When the (310) facet of La$_{3}$Cu$_{3}$Sn$_{2}$Se$_{2}$ [I2$_{1}$3, cubic] is calculated with DFT (r2SCAN) (remark: may be polar), the specific surface energy is 0.83 J/m².

We ran DFT (r2SCAN) on the (11$\bar{1}$) facet of OsIrSiP$_{7}$ [Pc, monoclinic] (remark: may be polar) and found that its specific surface energy is 1.45 J/m².

When the (01$\bar{1}$1) facet of Li$_{3}$AcAs$_{2}$ [P$\bar{3}$m1, trigonal] is calculated with DFT (r2SCAN) (remark: may be polar), the specific surface energy is 0.71 J/m².

We ran DFT (r2SCAN) on the (123) surface of Be2InSi2N5 [C2] (remark: may be polar) and found that its specific surface energy is 2.29 J/m².

When the (11-22) surface of ScHf [P-6m2] is calculated with DFT (r2SCAN), the specific surface energy is 1.80 J/m².

We ran r²SCAN+rVV10 on the (101) facet of ThHfO$_{4}$ [I4$_{1}$/a, tetragonal] and found that its specific surface energy is 1.50 J/m².

We ran DFT (r2SCAN) on the (001) facet of stannite CuZn$_{2}$InSe$_{4}$ and found that its specific surface energy is 0.55 J/m².

We ran DFT (r2SCAN) on the (0001) facet of Li$_{2}$AgIn$_{4}$Rh$_{5}$F$_{30}$ [P$\bar{3}$, trigonal] (alternative termination) (remark: may be polar) and found that its specific surface energy is 1.02 J/m².

We ran r²SCAN+rVV10 on the (100) facet of PrNiSb [F$\bar{4}$3m, cubic] (spin polarization neglected) and found that its specific surface energy is 1.25 J/m².

When the (11$\bar{2}$0) facet of Ba$_{4}$NiO$_{6}$ [R$\bar{3}$c, rhombohedral] (spin polarization neglected) is calculated with r²SCAN+rVV10, the specific surface energy is 0.89 J/m².

When the (0001) facet of ScTaN$_{2}$ [P6$_{3}$/mmc, hexagonal] is calculated with DFT (r2SCAN), the specific surface energy is 3.19 J/m².

We ran DFT (r2SCAN) on the (100) facet of Sn$_{2}$B$_{2}$O$_{7}$ [C2/m, monoclinic] and found that its specific surface energy is 0.92 J/m².

When the (100) facet of K$_{3}$AgHgSb$_{2}$ [Pc, monoclinic] is calculated with DFT (r2SCAN), the specific surface energy is 0.20 J/m².

We ran r²SCAN+rVV10 on the (10$\bar{1}$4) facet of (SF$_{6}$)(F$_{2}$) [R$\bar{3}$, rhombohedral] (remark: perhaps lowered by a distortion) and found that its specific surface energy is 0.07 J/m².

We ran DFT (r2SCAN) on the (331) surface of TiFeOsSi [F-43m] (no spin) (remark: may be polar) and found that its specific surface energy is 3.09 J/m².

When the (201) facet of LiHgZnInSe$_{2}$S$_{2}$ [P1, triclinic] is calculated with r²SCAN+rVV10, the specific surface energy is 0.55 J/m².

When the (111) surface of Sr4NiFeGe2O12 [P4/mmm] is calculated with DFT (r2SCAN), the specific surface energy is 1.15 J/m².

We ran DFT (r2SCAN) on the (110) facet of Ni$_{7}$Pd [Fm$\bar{3}$m, cubic] and found that its specific surface energy is 2.26 J/m².

When the (112) surface of Zr2OsIrSb2 [P-4m2] is calculated with DFT (r2SCAN), the specific surface energy is 1.62 J/m².

When the (10$\bar{1}$0) facet of MnCoSb$_{2}$ [P$\bar{3}$m1, trigonal] is calculated with DFT (r2SCAN), the specific surface energy is 1.00 J/m².

When the (10$\bar{1}$6) facet of PtTiS$_{4}$ [P$\bar{3}$m1, trigonal] is calculated with r²SCAN+rVV10, the specific surface energy is 0.64 J/m².

We ran r²SCAN+D4 on the (0001) surface of GeSbBr [P-3m1] and found that its specific surface energy is 0.09 J/m².

When the (131) surface of Li8Th3ZrTe12 [P2] is calculated with DFT (r2SCAN), the specific surface energy is 0.34 J/m².

When the (130) facet of LiCdTeBr [Pmn2$_{1}$, orthorhombic] is calculated with DFT (r2SCAN), the specific surface energy is 0.17 J/m².

When the (112) facet of Na$_{6}$Bi$_{2}$O [C2/c, monoclinic] is calculated with r²SCAN+rVV10, the specific surface energy is 0.45 J/m².

When the (311) facet of silver sulfide (Ag$_{2}$S) [Pn$\bar{3}$m, cubic] is calculated with DFT (r2SCAN), the specific surface energy is 0.27 J/m².

When the (111) surface of SO2F2 [Fmm2] is calculated with r²SCAN+rVV10, the specific surface energy is 0.13 J/m².

When the (103) facet of Sr$_{2}$PaN$_{3}$ [Fddd, orthorhombic] is calculated with r²SCAN+rVV10, the specific surface energy is 0.91 J/m².

When the (0001) facet of magnesium antimonate (MgSb$_{2}$O$_{6}$) [P$\bar{3}$1m, trigonal] is calculated with DFT (r2SCAN), the specific surface energy is 0.76 J/m².

We ran DFT (r2SCAN) on the (10$\bar{1}$2) facet of AlZr$_{3}$N$_{2}$ [P6$_{3}$/mmc, hexagonal] and found that its specific surface energy is 1.87 J/m².

We ran DFT (r2SCAN) on the (100) facet of alpha-sodium molybdate and found that its specific surface energy is 0.52 J/m².

We ran DFT (r2SCAN) on the (01$\bar{1}$2) facet of Al$_{35}$P$_{36}$H$_{3}$ [P3m1, trigonal] (remark: may be polar) and found that its specific surface energy is 1.22 J/m².